Computed values

* rhombohedral Zn8IrSc3 [R3m]: r2SCAN total DOS at the Fermi energy calculated with SOC 0.37 per eV per atom, binding energy per atom relative to free atoms (SOC included) 2.92 eV atom⁻¹
* orthorhombic PaBa2KSe5 [Immm]: r2SCAN+rVV10 E_f -1.9 eV atom⁻¹
* tetragonal Au8Sc [I4/mmm]: r2SCAN bulk modulus 142 GPa
* Rb2CdGeCl6 [Fm-3m]: r2SCAN+rVV10 Rb-site V_zz 0.00 ×10²¹ V/m², Cd-site V_zz 0.00 ×10²¹ V/m², Ge-site V_zz 0.00 ×10²¹ V/m², Cl-site V_zz 12.1 ×10²¹ V/m², quadrupole asymmetry parameter for chlorine 0.00, Cl quadrupolar coupling constant C_Q (absolute value) 23.9 MHz
* hexagonal Sn2ZnHf6 [P-62m]: r2SCAN spectral reflectance R(λ) at 450 nm 47 %, spectral reflectance R(λ) at 550 nm 56 %, spectral reflectance R(λ) at 633 nm 55 %, spectral reflectance R(λ) at 650 nm 55 %
* θ-Ga2Cu [P4/mmm]: r2SCAN ε″ (interband, 0.5 eV) 16, ε″ (interband, 0.75 eV) 21, ε″ (interband, 1 eV) 24, ε″ (interband, 1.25 eV) 21, ε″ (interband, 1.5 eV) 29, ε″ (interband, 2 eV) 33
* monoclinic Ba2(C2O4)2·7H2O [C2/c]: r2SCAN+rVV10 bulk modulus 41 GPa
* cubic BiYF6 [Fm-3m]: r2SCAN shifted to the HSE06 gap long-wavelength limit of the optical refractive index n_∞ 1.46, high-frequency dielectric constant 2.14, RI at 589 nm 1.48, constringence 47, E_onset (direct absorption, α = 1/μm) 6.93 eV, theoretical offset of the absorption onset above the band gap 0.00 eV